{"formula": "MoSe₂", "case": "freestanding sheet, two layers, turned 180°, Se over a hollow", "xc": "rev-vdW-DF2", "unit-cell parameter a [Å]": 3.303, "average nearest-neighbor distance [Å]": 2.539, "distance between the outermost atomic planes [Å]": 9.947, "spacing d between monolayer centers in the bilayer [Å]": 6.596}